Computed values

Formula & Symmetry & Case & Theory & Lowest optical phonon at the zone centre (negative if imaginary) [cm⁻¹] \\
\hline
Hf2CN & P4/mmm & - & PBE & 151.2 \\
WC-type MoP & - & (10-10) in-plane biaxial strain of -3% & PBE & 416.6 \\
cubic copper osmium nitride (Cu$_{4}$OsN$_{4}$) & #215 & - & PET-OMat-S (machine-learned potential) & -104.7 \\
cubic intermetallic TiNbRu$_{2}$ & #225 & 10 GPa & r²SCAN & 198.8 \\